crystal	symmetry	method	result
Zr2PdNiCu2In2	P-4m2, #115	r2SCAN	ΔEf -0.46 eV atom⁻¹
zinc chloride	R-3m, #166	rev-vdW-DF2	elastic modulus C33 30.27 GPa; elastic modulus C44 6.63 GPa; ν (Hill average) 0.293